Calculated properties

A Ti atom (bonded to 4 N at 2.08 to 2.12 Å and 2 O at 2.17 to 2.41 Å; bonded to the added N; in the electrode's outer plane that the polarization points away from) at N on O's site (1.3 Å outside the electrode's outer plane that the polarization points away from) in a stack of orthorhombic Hf0.5Zr0.5O2 between TiN(111) electrodes with 5.6 more O per nm² was studied in r2SCAN ΔSCF (remark: atoms' shifts narrowly missed their lab check; one small model of the interface; the oxide has a head-to-head domain wall), where its ΔEB(Ti 2p) relative to the same atom in the defect-free system equals 0.01 eV.
Within transition-state theory on r2SCAN+rVV10, one Ne atom in amorphous phase of GeSe2 (bottleneck geometry for a single cell: centre to nearest atom of the empty glass 2.62 Å, shortest guest–glass separation Ne···Se 2.84 Å) (remark: not checked against measurements; a learned potential made the glass; uncertain by an order of magnitude or more; a real film may be far more permeable) is found to have a decadic logarithm of the gas permeability coefficient in mol·m⁻¹·s⁻¹·Pa⁻¹ for that cell at infinite dilution and 25 °C of -19.3, a decadic logarithm of the gas permeability coefficient in mol·m⁻¹·s⁻¹·Pa⁻¹ for that cell at infinite dilution and 200 °C of -17.2 and a decadic logarithm of the gas permeability coefficient in mol·m⁻¹·s⁻¹·Pa⁻¹ for that cell at infinite dilution and 400 °C of -16.1.
A defect pair of Ca substituting for Hf and Sn substituting for Hf in monoclinic HfO2 (P21/c) (charge -1, spin 1/2, about C1 symmetry, nucleus: O with 3 Hf at 2.05 to 2.13 Å, 4.93 Å from the atom with the most spin) was studied in HSE06 hybrid DFT (remark: this charge is never the stable one), where its isotropic ¹⁷O HFCC equals -3.12 MHz, its electron–nuclear dipolar coupling constant T for ¹⁷O (A∥ = A_iso + 2T) equals -2.92 MHz, its net unpaired spin inside the atomic Voronoi polyhedron equals 0.016 electrons and its spin-up minus spin-down p occupation in the atom's PAW sphere equals 0.014 electrons.
Within HSE06 hybrid DFT, a defect pair of Ca substituting for Ga and Cl substituting for O in β-Ga2O3 (charge +1, spin 1/2, on the O site with 3 Ga at a mean 1.91 Å and the Ga site with 6 O at a mean 2.00 Å, about C1 symmetry, nucleus: Cl with 2 Ga at 2.24 to 2.41 Å and 1 Ca at 2.55 Å, part of the defect, 3.39 Å from the atom with the most spin) (remark: the isotropic part lacks core polarization; in a test radical the isotropic part was over 25% off the all-electron value) is found to have a Fermi contact term for ³⁵Cl of -0.38 MHz and a ³⁵Cl dipolar hyperfine constant T (A∥ = a_iso + 2T) of 0.21 MHz.
Ni36Al24O40 in the amorphous state (melt-and-quench model, FM starting guess for the moments) was studied in DFT (PBEsol) (remark: its elements have begun to separate, so it may depend on the cell's size; one sample has a void; a learned potential made the glass), where its density of states at the Fermi energy N(EF) equals 0.60 states/(eV atom).
Ru substituting for Ga in GaAs (ground-state structure at each charge state q) was studied in DD-r2SCAN, where its Ω_rel at q = 0 equals -3.0 Å3, its min. slope of formation energy vs. (001) biaxial tensile strain across orientational variants of the defect, charge 0 equals -20 meV/%, its maximum dE_f/dε over defect orientations for biaxial tensile strain in the (001) plane, charge state 0 equals 34 meV/%, its lowest slope of formation energy vs. tensile strain among defect orientations, uniaxial stress along [110], charge 0 equals -44 meV/% and its highest slope of formation energy vs. tensile strain among defect orientations, uniaxial stress along [110], charge 0 equals 25 meV/%.
An ordered alloy with Se substituting for 1 of 16 W atoms in W (Im-3m) (W15Se (Pm-3m), neutral cell, [100] uniaxial tension with lateral and shear stresses relaxed) was studied in RPBE (remark: not checked against measurements; earlier instabilities weren't tested), where its tensile σ_ideal (first true-stress peak) equals 22.9 GPa, its engineering strain corresponding to the ideal tensile strength equals 14 % and its change in ideal tensile strength relative to the pure host equals -16.4 %.
An ordered monolayer of the carboxylic acid C11H5F17O2 (R-COOH → RCOO* + ½ H2, R = 1H,1H,2H,2H-perfluorodecyl) on bare Nb(110) (3.72 molecules per nm², 2 per cell) was studied in rev-vdW-DF2 (remark: this kind of calculation missed its lab check; such changes were mostly too negative; a carboxylate has bent over, and binds through its carbon too), where its work function shift ΔΦ on coating equals 1.04 eV.
Within r2SCAN meta-GGA, the 16 O atoms (those within 4 Å of the defect) at an O vacancy with one H 2.1 Å away (charge -1; as H on metal; the missing O was bonded to 3 Ga; the metals nearest to the vacant site are Ga at 1.5 Å, Ga at 1.6 Å, Ga at 2.1 Å, Ga at 3.2 Å and Zn at 3.3 Å) in gallium zinc oxide (amorphous, 5 Ga per 1 Zn) (remark: not checked against measurements; a learned potential made the glass; metals trap two of the electrons; without the cell's charged background, about 0.2 eV higher per unit of positive charge) is found to have an average defect-induced change in the initial-state O 1s binding energy of the same atoms of -0.21 eV.
Within r2SCAN meta-GGA, InP (P63mc) (WZ, [10-10] tension, other σij = 0) is found to have a shortest interatomic distance d(In–P) at the highest stress for pairs that were neighbours before straining of 2.56 angstrom and a largest separation of initially neighbouring indium and phosphorus atoms at the highest stress reached of 2.88 angstrom.
The reaction Si-OH + HBr → Si-Br + H2O of one molecule with one Si-OH bond in non-crystalline SiO2 with 1 mol of OH per 6 mol of Si (simulation cell Si36O75H6) (cleavage of one 1.62 Å bond chosen for a low-lying transition state, between an attacked Si bonded to 4 O and a leaving O bonded to 1 H and 1 Si with a bond angle of 124°) was studied in PBE0-D3(BJ) on r2SCAN+rVV10 geometries (remark: barely checked against measurements; the glass is a bond-switching model; probably about 0.2 eV too low, to judge by coupled cluster on molecules), where its ΔE‡ (relative to the separated gas molecule and glass) equals 0.66 eV and its activation barrier ΔE‡ referenced to the molecule's most stable precursor state at the bond equals 0.74 eV.
Within ωB97M-V/SMD//B3LYP-D4, the reaction of HF with Si(OSiH3)F2–OSiH3 (model compound for SiO2) that cleaves the Si–O linkage in aqueous solution (2 additional explicit water molecules, 1 M etchant, associative mechanism) (remark: this method missed its lab check) is found to have a base-10 logarithm of the per-bond Eyring rate in s⁻¹ at 25 °C and an etchant concentration of 1 mol L⁻¹ of 5.7 and a dilute-limit log k at 25 °C (k = second-order Eyring rate constant per bond in M⁻¹ s⁻¹) of 5.7.
Within r2SCAN meta-GGA, substitutional Pt solute on the Ru site at a coherent (10-11) twin boundary in Ru (P63/mmc) is found to have a Bader charge of Pt on the tighter site in the fault plane of -0.58 e, a Pt nearest-neighbour distance at the tighter fault-plane site of 2.577 angstrom, a Bader charge on Pt in the bulk-like region far from the fault of -0.57 e, a shortest interatomic distance to Pt at a site far from the fault of 2.673 angstrom and a relaxation volume far from the fault of 1.6 Å3.
Within r2SCAN+rVV10, a 5-atom Ir cluster on CH3-terminated Si(111), with one CH3 per top-layer Si atom (remark: this method missed its lab check; reactions weren't searched for, so a lower one may exist) is found to have an energy difference E(surface bonds broken) − E(lowest intact form) of -14.59 eV.
Within HSE06 hybrid DFT, interstitial Sb diffusion in hexagonal GeO2 (path: the lowest for long-range travel along one line, charge +3) (remark: a rival form or path lies close; not checked against measurements) is found to have a lowest principal value of the migration dipole tensor, P_saddle − ⟨P_ground⟩ with the ground state averaged over its orientations (positive when it dilates the lattice) of -2.7 eV, an intermediate principal value of the saddle-point elastic dipole tensor relative to the orientation-averaged ground state (positive = expansive) of 1.7 eV and a largest principal value of the saddle-point elastic dipole tensor relative to the orientationally averaged ground-state dipole tensor (positive for lattice expansion) of 3.2 eV.
the product complex of the gas-phase protolysis MoH(O)2Br + H2 → MoH2(O)2 + HBr (singlet) was studied in r2SCAN-D4//ωB97X-D3(BJ) (remark: not checked against measurements), where its H − H(separated reactants) at 298 K equals 117.6 kJ mol⁻¹.
oxygen-deficient Sc-doped rutile TiO2 (2 Ti-site Sc and 1 O vacancy in 8 f.u.) (most energetically favorable configuration examined, (101) film epitaxially constrained to the RuO2 lattice, symmetry P1, ideal rutile parent-cell axes) was studied in r2SCAN+rVV10 (remark: not checked against measurements; the film keeps a shear from its dopants' order; undoped rutile TiO2 comes out much too soft; includes local shifts around the defects), where its ionic polarisation (point-charge model, formal valences) equals 7.1 μC cm⁻².
A Ga atom (bonded to 4 O; 3.18 Å from the defect) at an O vacancy holding one H (charge -1; as H on metal; the missing O was bonded to 2 Ga and 1 Zn; nearest metals Ga at 1.4 Å, Ga at 2.0 Å, Zn at 2.0 Å, Ga at 3.3 Å and Ga at 3.5 Å) in gallium zinc oxide (amorphous, 1 Ga per 1 Zn) was studied in HSE06 on r2SCAN geometries (remark: such values missed their lab check; a learned potential made the glass; metals trap two of the electrons; includes a lasting rearrangement of the glass), where its NQCC C_Q for Ga-71 equals 15.9 MHz.
Within DFT (PBEsol), the band of the Mo-O stretch of OH bonded to two La and Mo (one mode per cell) at the reacting site after the step O-H* + MoO2Cl2 → O-MoO2Cl* + HCl on hydroxylated h-La2O3(0001) (10.0 OH nm⁻²) (A_cell = 1.2 nm²) (remark: not checked against measurements; one of several forms of this termination; the product may have lower forms) is found to have an absolute IR intensity A per cell (E-field perpendicular to the surface) of 0.7 km/mol.
Within LC-ωPBE-D3(BJ)/SMD//B3LYP-D4, the attack of HF2⁻, accompanied by NH4⁺, that cleaves the Si–N bond of Si(CH3)3-NHSiH3 (a molecular model of SiCN) in water (explicit solvation by 3 extra waters, 1 molar etchant in preassociated form, direct channel, not via an adduct) (remark: this method missed its lab check) is found to have a ΔGRC relative to isolated reactants (T = 25 °C) of 22.3 kJ mol⁻¹, a free-energy barrier from the separated reactants for Si–F bond formation and Si–N bond cleavage at 25 °C of 60.0 kJ mol⁻¹ and a relative Gibbs energy of the post-reaction complex (25 °C, separated reactants as zero) of -5.9 kJ mol⁻¹.
wurtzite-type GaN with magnesium substituted on 8.33% and silicon on 8.33% of the cation sites ((0001) film with εxx = εyy = -2% in the film plane, one Ga40Mg4Si4N48 SQS supercell, all dipoles reversed together via the layered hexagonal structure) was studied in HSE06 on r2SCAN+rVV10 geometries, where its calculated band gap (at the transition state) equals 3.2 eV.
the reaction Pt(CH3)2(cod)(g) + 25/4 O2(g) → Pt(s) + 10 CO(g) + 13/2 H2(g) + 5/2 H2O(g) (cod: 1,5-cyclooctadiene) was studied in rev-vdW-DF2 (remark: this method missed its lab check, putting depositions too far uphill), where its ΔEel for the reaction equals -12.72 eV, its thermodynamic driving force as ΔG of reaction at 200 °C, each gas at 1 bar equals -22.59 eV, its thermodynamic driving force as ΔG of reaction at 300 °C, each gas at 1 bar equals -24.30 eV and its thermodynamic driving force as ΔG of reaction at 400 °C, each gas at 1 bar equals -26.02 eV.
Au substituting for C in Ta2C (P-3m1) was studied in r2SCAN meta-GGA, where its partial charge on gold from Bader analysis equals -1.70 e, its magnetic moment on the Au atom equals 0 μB, its relaxation volume ΔV_rel equals 19.3 Å3 and its shortest Au-Ta interatomic distance equals 2.38 angstrom.
an m-ZrO2 (001) slab in vacuum (P21/c, 6 cation layers) (2 Dy_Zr and 1 V_O in a bare 2×1 cell of 54 Å², dopants in the first subsurface cation layer) was studied in one-shot HSE06 on r2SCAN+rVV10 orbitals and geometries (remark: not checked against measurements; includes a lasting rearrangement of the host), where its Dy incorporation energy per Dy (bixbyite Dy2O3 in, monoclinic ZrO2 out) equals -0.094 eV per Dy.
Within rev-vdW-DF2 on r2SCAN+rVV10 geometries, the reaction Si-O + CH3OH → Si-OCH3 + H-O of one molecule with one Si-O bond in amorphous carbon-doped silicon oxide (SiCOH) with a methyl/Si molar ratio of unity (represented by Si22C22O33H66) (scissile bond of 1.64 Å chosen to give a low-energy transition structure, attacked Si center bearing 3 O and 1 C, departing O 2-fold coordinated by Si with a bond angle of 127°) (remark: the same calculation in r2SCAN+rVV10 missed its lab check on reaction energies; the glass is a bond-switching model) is found to have a reaction energy ΔE referenced to the isolated molecule and the bare glass, negative if favorable of -0.21 eV.
Within DFT (PBEsol), W_4/m-ZrO2(-111) (clean surface) (most stable configuration found, no reaction with the surface) (remark: the same calculation in r2SCAN+rVV10 missed its lab check; rests on an intact structure that is metastable against reacting with the surface) is found to have an average adatom–adatom binding energy per atom of the cluster, isolated-adatom reference (positive = attractive) of 2.57 eV, an energy cost of splitting off one atom as an isolated adatom of 3.79 eV and a fragmentation energy into adsorbed clusters of 2 and 2 atoms of 4.43 eV.
An O atom (bonded to 3 Al at 1.78 to 1.94 Å; 3.5 Å from the defect's centre; 3.7 Å into the amorphous Al2O3 from the other interface) at an O vacancy (charge 0; 4.4 Å into the amorphous Al2O3 from the interface) in a stack of amorphous SiO2 with an amorphous Al2O3 overlayer was studied in HSE06 hybrid DFT (remark: one small model of the interface; includes a wider rearrangement of the stack; atoms move off their sites), where its ground-state intrinsic atomic orbital charge q_IAO of O equals -0.89 e.
diffusion of the pair of substitutional Mg and a vacancy on Ru sites along the Σ3 (111)[1-10] symmetric tilt grain boundary in CsCl-type RuAl was studied in r2SCAN meta-GGA (remark: not checked against measurements), where its migration activation energy Ea,m parallel to [1-10] equals 2.95 eV, its migration activation energy Ea,m parallel to [11-2] equals 2.95 eV, its lowest activation energy for migration along the boundary minus that in the bulk equals 0.60 eV and its migration barrier in the easiest direction minus the bulk's, plus the segregation energy equals -0.63 eV.
An O atom (bonded to 3 In at 2.08 to 2.12 Å) in indium gallium oxide (amorphous, 3 In per 1 Ga) (sample 5, generated by quenching, no defect introduced) was studied in r2SCAN with semicore states (remark: such values missed their lab check; a learned potential made the glass), where its electric quadrupole coupling constant C_Q of the O-17 nucleus equals 3.98 MHz.
Within r2SCAN+rVV10, a lone Ti ad-atom on Ir(100) is found to have a place-exchange energy with a surface atom of 0.397 eV.
Within DFT-LDA, wurtzite-type ZnO with beryllium substituted on 25% of the cation sites ((0001) film with εxx = εyy = +3% in the film plane, one Zn36Be12O48 SQS supercell, all dipoles reversed together via the layered hexagonal structure) (remark: not checked against measurements) is found to have a polarization reversal barrier of 172.5 meV per formula unit, a total energy change on polarization reversal with the dopant configuration frozen of -2.4 meV per formula unit and a spontaneous polarization Ps (half the switched charge along c) of 83.1 μC cm⁻².
An O atom (bonded to 1 In, 1 Ga and 2 Zn at 1.85 to 2.19 Å) in amorphous 2:3:1 indium-gallium-zinc oxide (sample 3, generated by quenching, no defect introduced) was studied in r2SCAN with semicore states (remark: such values missed their lab check; a learned potential made the glass), where its electric quadrupole coupling constant C_Q of the O-17 nucleus equals -2.91 MHz.